DFT results

Calculations on a 2D sheet of Sn2S3Te (space group C2/m) (1 layer) with r2SCAN+D3(BJ)-ATM+SOC (remark: doubtful: it includes the strain energy of another functional's geometry) yield a heat of formation of -0.38 eV/atom.